[DFT-r2SCAN] TlAl3S5 in C2/m, #12: average volume per atom = 19.6 Å³ per atom
[r2SCAN+U+rVV10] RbNiAsCl6 in P312, #149: average volume per atom = 28.2 Å³ per atom
[DFT-r2SCAN] La3Y2Pd2 in C2/m, #12: average volume per atom = 29.8 Å³ per atom
[DFT-r2SCAN] V2Ni3Pd in Pmm2, #25: average volume per atom = 11.9 Å³ per atom
[DFT-r2SCAN] La4Ir2Au in Pnma, #62: average volume per atom = 29.1 Å³ per atom
[DFT-r2SCAN] ScZrCoZn in F-43m, #216: average volume per atom = 17.3 Å³ per atom
[r2SCAN+rVV10] CoSc6I10 in P-1: average volume per atom = 32.0 Å³ per atom
[r2SCAN+U] K2BaPu3O12 in P-1, #2: average volume per atom = 17.5 Å³ per atom
[r2SCAN+rVV10] Sr6CuSb2 in P-62m: average volume per atom = 36.1 Å³ per atom
[DFT-r2SCAN] Ti3ZnGa2 in P4/mmm, #123: average volume per atom = 15.5 Å³ per atom
[DFT-r2SCAN] MgPtZn in P-6m2: average volume per atom = 15.8 Å³ per atom
[DFT-r2SCAN] Fr2RbPbF6 in Fm-3m, #225: average volume per atom = 23.5 Å³ per atom